1T-TiSeS; HSE06 with spin-orbit coupling; narrowing of HSE06's band gap by spin-orbit coupling 0.00 eV